* Hf3Zr3SiN7 in I4mm: GGA-PBE N(E) within ~0.4 eV of EF 0.308 states/eV per atom
* berlinite (AlPO4) in P3121, -2.4% biaxial strain in the (11-20) plane: PBE+D3 calculated bandgap 6.0 eV [lab value: unstrained AlPO4 (phase not stated): optical gap 8.1 eV]
* Mg5S3Se2 in R3m: PET-OMat-S (machine-learned potential) softest optical mode frequency at q = 0 (negative if unstable) 39.59 1/cm
* NdAuPb in P63/mmc: WC magnetic moment per atom 1.2 μB per atom